According to HSE06+D3(BJ)//r2SCAN+rVV10, Re_6 on clean rutile TiO2(110) (most stable configuration found, no reaction with the surface) (remark: the same calculation in r2SCAN+rVV10 missed its lab check; the program warned about an electronic state; depends on the slab's thickness) has a per-atom atomization energy of the supported cluster, to free atoms and the bare surface of 4.72 eV.
According to rev-vdW-DF2, the Nb cluster of 3 atoms on β-Si3N4(10-10) carrying 4.5 NH2/nm² and 4.5 NH/nm² (most stable configuration found, no reaction with the surface) (remark: the same calculation in r2SCAN+rVV10 missed its lab check; rests on an intact structure that is metastable against reacting with the surface; the program warned about an electronic state; the flat form isn't level) has a per-atom atomization energy of the supported cluster, to free atoms and the bare surface of 4.28 eV.